Simulation summary

| compound | system | functional | remark | I-In ICOHP (avg.), added I attached to 2 In [eV] | avg. I-In bond order from ICOBI, added I on 2 In |
|---|---|---|---|---|---|
| I-adsorbed InP(110) (θ = 2.7 I/nm², initially adsorbate-free surface) | lateral cell area of 1.47 nm² | r²SCAN+rVV10 | a rebuilt layer, which a real surface needn't reach; from a provisional projection | -3.32 | 0.61 |